| Formula | Space group | System | Functional | Remark | Result |
|---|---|---|---|---|---|
| sapphire (Al2O3) | - | H in an interstitial position paired with a Ga dopant on an Al site (H(i)–Ga(Al)), charge 0, spin 1/2, about C3 symmetry, nucleus: O with 3 Al at 1.85 to 1.95 Å, 1 Ga at 1.93 Å and 1 H at 2.07 Å, 2.07 Å from the atom with the most spin, mean of 3 alike | HSE06 | this charge is never the stable one | ¹⁷O hyperfine coupling (A_xx + A_yy + A_zz)/3 -41.7 MHz; uniaxial hyperfine constant b of the oxygen-17 nucleus (A∥ = a + 2b) -11.4 MHz; ¹⁷O C_Q 2.61 MHz; η_EFG 0.70; Voronoi spin population of the atom 0.061 electrons; spin-up minus spin-down s occupation in the atom's PAW sphere 0.005 electrons |
| HfO2 | Pca21, No. 29 | Si dopant on a Hf site paired with a Si dopant on a Hf site (Si(Hf)–Si(Hf)), charge -1, spin 1/2, about C1 symmetry, nucleus: O with 3 Hf at 2.05 to 2.19 Å, 2.74 Å from the atom with the most spin | r2SCAN on HSE06 geometries | this charge is never the stable one; the electron may be partly the host's own; in a test radical the isotropic part was over 25% off the all-electron value | ¹⁷O hyperfine coupling (A_xx + A_yy + A_zz)/3 -21.6 MHz; uniaxial hyperfine constant b of the oxygen-17 nucleus (A∥ = a + 2b) -3.25 MHz |
| monoclinic ZrO2 | P21/c, No. 14 | O self-interstitial paired with a Nb dopant on a Zr site (O(i)–Nb(Zr)), charge -2, spin 1/2, about C1 symmetry, nucleus: O with 2 Zr at 2.05 to 2.08 Å and 1 Nb at 2.14 Å, 2.14 Å from the atom with the most spin | DD-PBE0 on HSE06 geometries | - | ¹⁷O hyperfine coupling (A_xx + A_yy + A_zz)/3 0.55 MHz; uniaxial hyperfine constant b of the oxygen-17 nucleus (A∥ = a + 2b) -2.48 MHz; ¹⁷O C_Q 2.49 MHz; Voronoi spin population of the atom 0.015 electrons |